Computed values

Calculations on a surface Ga atom (bonded to 3 N, and to Cl of the adsorbate; 0.2 Å below the adsorbate-free surface's top heavy atom; one of 2 alike) beside reacted SiHCl3 (split into Cl2HSi (on Ga and N) and Cl (on Ga)) on bare GaN(10-10) (coverage 1.01 per nm²) with r²SCAN ΔSCF on r²SCAN+rVV10 geometries (remark: its lab check passed, but had no case like this; its calibration, in a metal, may not carry over; other products may be lower) yield a core-level Ga 2p3/2 binding energy (from the vacuum level of the adsorbate-free surface, calibrated to one measured line) of 1122.02 eV.